DFT-LDA predicts that a (001)-oriented surface of orthorhombic Mg2O3Zn (space group Immm) (18.2 Å film) (remark: doubtful: it includes the strain energy of another functional's geometry) has a surface formation energy of 2.3 J/m^2.
SevenNet-0 (machine-learned potential) predicts that a (100)-oriented surface of orthorhombic MoSi6W2 (space group Fmmm) (4.5 Å film) has a surface formation energy of 1.4 J/m^2.